Simulation summary

Formula & Symmetry & Case & Method & Result \\
\hline
thortveitite-type manganese pyroarsenate & - & spin-unpolarized & r²SCAN & theoretical density 4.441 g/cc; ⟨d$_{NN}$⟩ 1.779 Å \\
CsGaCl$_{3}$ & Pm-3m, cubic & - & r²SCAN & theoretical density 3.767 g/cc; ⟨d$_{NN}$⟩ 2.786 Å; lattice parameter along the a axis 5.145 Å; mean bond length between the Ga site and its 6 nearest neighbours 2.573 Å \\